Formula & Space group & Case & experimental value & Theory & Remark & Result \\
\hline
Cs2SiF6 & Fm-3m & Ga_Si, 1 out of 4 & - & HSE06 & - & theoretical maximum gap around the Fermi energy 8.405 eV; theoretical energy gap between occupied and unoccupied states 0.685 eV; cell spin magnetic moment 1 μ_B; maximum atom-resolved spin moment 0.159 μ_B \\
La2W3O12 & C2/c & Sc_La, 1 out of 4 & - & revTPSS & doubtful: it includes the strain energy of another functional's geometry & ΔE_sub 1.45 eV \\
Sn3GeC4 & P-43m & - & - & revTPSS & - & theoretical Eg 0.97 eV \\
Nb4AsP3 & Pm & Se_As (site 2 of 2), 1 out of 4 & - & r²SCAN & - & a-axis length 6.746 Å; cell length b 3.366 Å; cell parameter along the c axis 12.02 Å; average nearest-neighbor distance at the 6-coordinate dopant site 2.620 Å; volume change per atom -0.016 % \\
Na3GaI4 & I4/mmm & - & - & MACE-MPA-0 (machine-learned potential) & - & frequency of the lowest Γ-point optical mode (negative values denote imaginary frequencies) 34.18 1/cm \\
Nb2Sn3S6Se4 & Cm & sheet, 2 layers & - & HSE06+D3(BJ) & - & theoretical Eg 0.41 eV \\
Cu2O(100) surface & Cmcm & film 7.4 angstroms in thickness & Cu2O (Pn-3m): ionisation energy = 5.4 eV & r2SCAN+D4 & - & ionization energy 5.37 eV \\
Nb2Ni2GeSi & P4mm & Ta_Nb (next to 4 Ge, 4 Nb, 4 Ni and 1 Si), 1 out of 8 & - & PBEsol & - & ΔE_sub 0.23 eV \\
MnCo2Ge & Fm-3m & Cu substituting for Ge, 1 in 8 & - & r²SCAN & - & near-Fermi-level density of states (DOS, window half-width ≈ 0.4 eV) 0.470 states/eV per atom; electron spin polarization in an energy window around EF 20.79 %; cell spin magnetic moment 42.05 μ_B; maximum atom-resolved spin moment 3.254 μ_B \\
Y4Ni2SnGe4 & P-1 & As_Ge (8-fold site), 1 out of 12 & - & r²SCAN & - & a-axis length 4.218 Å; cell length b 7.130 Å; cell parameter along the c axis 8.005 Å; average nearest-neighbor distance at the 2-coordinate dopant site 2.486 Å; volume change per atom -0.017 % \\
V3W5 & Im-3m & Ti_W (next to 6 V and 2 W), 1 out of 20 & - & MS0 & - & near-Fermi-level density of states (DOS, window half-width ≈ 0.4 eV) 0.755 states/eV per atom \\
ZrPdSi(10-10) surface & P-62m & film 17.1 angstroms in thickness & - & r²SCAN & - & E_surf 2.34 J m-2 \\
Y4AgIn & P4/mmm & Cu substituting for Ag, 1 in 4 & - & PBEsol & - & ΔE_sub 0.32 eV \\
VWN2 & P3m1 & Ni_V (site 3 of 3), 1 out of 12 & - & r²SCAN & - & a-axis length 2.814 Å; cell parameter along the c axis 16.50 Å; volume change per atom 0.363 % \\
CaMg3(10-11) surface & P6_3/mmc & film 11.8 angstroms in thickness & - & HISS & - & WF 3.48 eV \\
Pd6AuZn & P4/mmm & - & - & MS-PBEl & - & near-Fermi-level density of states (DOS, window half-width ≈ 0.4 eV) 0.921 states/eV per atom \\